Computed values

We ran DFT-r2SCAN on an O atom (bonded to 1 In and 2 Zn at 1.85 to 2.08 Å) in InGaZnO4 (amorphous, quench rate = 270 K/ps) (pristine, quenched model 2) (remark: such values missed their lab check; a learned potential made the glass) and found that its quadrupole coupling C_Q of ¹⁷O is 3.12 MHz and its field-gradient asymmetry η is 0.30.